Simulation summary

[r2SCAN+rVV10] tetragonal K2MgCl4 [No. 139]: formation energy per atom = -2.3 eV atom⁻¹
[HSE06 + SOC] monoclinic SrBi2F8 [No. 12], holes in the valence band: thermoelectric power (TEP) at 900 K with doping of 1e+18 per cubic centimetre = 752 μV/K, thermoelectric power (TEP) at 900 K with doping of 1e+19 per cubic centimetre = 554 μV/K, thermoelectric power (TEP) at 900 K with doping of 1e+20 per cubic centimetre = 356 μV/K, thermoelectric power (TEP) at 900 K with doping of 1e+21 per cubic centimetre = 164 μV/K
[r2SCAN + SOC] tetragonal SrLa2Ta2N6 [No. 139] (remark: The undoped crystal's own electrons and holes change the coefficient by 10 μV/K or more up to 10¹⁹ per cm³ at 600 K and up to 10²⁰ at 900 K, and the second set's often at heavier doping and lower temperature too. Those values, of which some even have their sign reversed, hang on the gap, and on giving electrons and holes the same relaxation time. r2SCAN usually makes a gap too narrow. HSE06 gives these bands a gap of 0.85 eV): intrinsic electron or hole concentration at 300 K = 3.4e+16 cm^-3, intrinsic electron or hole concentration at 600 K = 3.4e+18 cm^-3, intrinsic electron or hole concentration at 900 K = 2e+19 cm^-3
[r2SCAN + SOC] maricite-type AgMgVO4, n-type conduction: maximum PF/τ at 300 K = 10 ×10¹⁰ W/(m K² s), maximum PF/τ at 600 K = 14 ×10¹⁰ W/(m K² s), maximum PF/τ at 900 K = 13 ×10¹⁰ W/(m K² s)
[r²SCAN] tetragonal BYF [No. 123], at 300 K: cubic-to-harmonic force ratio in percent at classical thermal displacements = 19, four-phonon percentage of the total scattering rate of heat-carrying phonons = 6, percentage contribution of tunneling to thermal conductivity = 8
[r²SCAN] tetragonal ordered Mg0.25Hg0.25Zn0.5S [No. 121]: specific heat at constant volume at 298 K = 0.373 J/(g K)
[r2SCAN + SOC] CuZn3InS5 [P1], electrons: thermoelectric power (TEP) at 300 K with doping of 1e+18 per cubic centimetre = -280 μV/K, thermoelectric power (TEP) at 300 K with doping of 1e+19 per cubic centimetre = -112 μV/K, thermoelectric power (TEP) at 300 K with doping of 1e+20 per cubic centimetre = -31 μV/K
[r²SCAN] triclinic Sr2MoO5 [No. 1]: distance to the convex hull = 69 meV atom⁻¹, atomisation energy per atom = 5.69 eV atom⁻¹, mass per unit volume = 4.44 g/cm3
[HSE06 + SOC] monoclinic Pb2CdUO6 [No. 14], n-type conduction (remark: The electrons are so heavy that they may hop rather than move in bands, which the calculation assumes): thermoelectric power (TEP) at 600 K with doping of 1e+18 per cubic centimetre = -805 μV/K, thermoelectric power (TEP) at 600 K with doping of 1e+19 per cubic centimetre = -606 μV/K, thermoelectric power (TEP) at 600 K with doping of 1e+20 per cubic centimetre = -408 μV/K, thermoelectric power (TEP) at 600 K with doping of 1e+21 per cubic centimetre = -208 μV/K
[r²SCAN] monoclinic Ba2Cu2O3 [No. 12]: root mean square displacement (RMSD) of Ba along the crystallographic a axis at 298 K = 0.112 Å, RMS atomic displacement (Ba, b axis, 298 K) = 0.108 Å, 298 K rms displacement ⟨u_c²⟩^(1/2) of barium atoms = 0.123 Å, root mean square displacement (RMSD) of Cu along the crystallographic a axis at 298 K = 0.107 Å, RMS atomic displacement (Cu, b axis, 298 K) = 0.124 Å, 298 K rms displacement ⟨u_c²⟩^(1/2) of copper atoms = 0.107 Å
[HSE06 + SOC] In3AsSe3 [Cm], holes: maximum PF/τ at 300 K = 14 ×10¹⁰ W/(m K² s), maximum PF/τ at 600 K = 22 ×10¹⁰ W/(m K² s), maximum PF/τ at 900 K = 26 ×10¹⁰ W/(m K² s)
[r2SCAN+U] monoclinic MnGaTeO6 [No. 15]: specific heat at constant volume at 298 K = 0.467 J/(g K)
[r2SCAN+rVV10 and HSE06] orthorhombic Cs2RhOCl5 [No. 63]: maximum polar-mode LO frequency ωLO = 782 1/cm
[r2SCAN+U] rhombohedral SrMn(SO4)2 [No. 148], at 300 K: median mean free path of heat-carrying phonons = 5.9 nm, median phonon group velocity (heat-carrying modes) = 2.5 km s⁻¹, median lifetime of heat-carrying phonons = 2.1 ps
[r2SCAN + SOC] HfTiO4 [P1], electrons (remark: The electrons are so heavy that they may hop rather than move in bands, which the calculation assumes): thermoelectric power (TEP) at 600 K with doping of 1e+18 per cubic centimetre = -770 μV/K, thermoelectric power (TEP) at 600 K with doping of 1e+19 per cubic centimetre = -571 μV/K, thermoelectric power (TEP) at 600 K with doping of 1e+20 per cubic centimetre = -373 μV/K, thermoelectric power (TEP) at 600 K with doping of 1e+21 per cubic centimetre = -173 μV/K
[r²SCAN] trigonal La3MgIn2 [No. 164]: transition temperature Tc calculated with μ* set to 0.10 = 0.59 K, transition temperature Tc calculated with μ* set to 0.16 = 0.14 K